At the DD-PBE0 on HSE06 geometries level, a complex of F incorporated on the O sublattice and Ti incorporated on the Hf sublattice in ferroelectric orthorhombic HfO$_{2}$ (charge 0, spin 1/2, on the O site with 3 Hf at a mean 2.10 Å, about C1 symmetry, nucleus: Hf with 7 O at 2.04 to 2.24 Å, 3.9 Å from the atom with the most spin) (remark: the electron may be partly the host's own) shows a spin-up minus spin-down electron count in the atom's Voronoi cell of 0.002 electrons.